When monoclinic RbTl₃La₂In₂O₈ (space group No. 12) is calculated with MACE-MPA-0 (machine-learned potential), the volume is 18.1 Å³/atom.
We ran SevenNet-0 (machine-learned potential) on monoclinic SrGaTaO₅ (space group No. 15) and found that its volume is 14.1 Å³/atom.
We ran GGA-PBEsol on tetragonal Cs₂TeCl₄I₂ (space group No. 139) and found that its volume is 35.8 Å³/atom.
We ran SG4 on MgPd5Al2 (space group Fmmm) and found that its volume is 14.5 Å³/atom.
We ran HSE on monoclinic Cs₃KLi₂Sb₂ (space group No. 6) and found that its volume is 42.0 Å³/atom.
When monoclinic Pb₂CN₂BrCl (space group No. 8) is calculated with SG4, the volume is 22.0 Å³/atom.
When monoclinic Sc₂Ag₂HfZrS₈ (space group No. 12) is calculated with HSE, the volume is 22.0 Å³/atom.
We ran GGA-PBEsol on cubic MgLaAgIn (space group No. 216) and found that its volume is 24.0 Å³/atom.